Calculated properties

Task: estimate the HSE06 on r2SCAN geometries result for a Zn atom (neighbours O at 1.96, 2.01 and 2.05 Å; H at 1.70 Å; nearest metal Zn at 2.90 Å; 1.7 Å from the defect) at an O vacancy holding two H (charge 0; as two H on metals; the missing O was bonded to 4 Zn; nearest metals Zn at 1.6 Å, Zn at 1.8 Å, Zn at 2.3 Å, Zn at 2.6 Å and Zn at 3.4 Å) in amorphous Ga-Zn oxide (Ga:Zn = 1:2) (remark: such values missed their lab check; a learned potential made the glass).
Answer: C_Q (e²qQ/h) of ⁶⁷Zn 16.3 MHz and quadrupole asymmetry parameter η 0.62

Q: What does r2SCAN meta-GGA give for a Zn atom (bonded to 4 O at 1.94 to 2.05 Å) (the higher in coupling of 2 such) in gallium zinc oxide (amorphous, 1 Ga per 5 Zn) (pristine, quenched model 6) (remark: such values missed their lab check; a learned potential made the glass; the sign means little, as η is near 1)?
A: The C_Q (e²qQ/h) of ⁶⁷Zn is 21.5 MHz and the quadrupole asymmetry parameter η is 0.90.